With DFT (r2SCAN), we obtain for a neutral cesium self-interstitial (Cs(i)) in Cs3GeF7 [P4/mbm, #127] (44-atom host supercell) a total spin magnetic moment of the cell of 1 μB and a highest spin moment of any atom of 0.213 μB.

Calculations on a neutral Pt vacancy (next to 3 Au, 6 Cu and 3 Pt) in Pt3Au2Cu4 [C2/m] (36-atom cell) with DFT (r2SCAN) yield a density of states within about 0.4 eV of the Fermi energy of 0.424 states/eV per atom.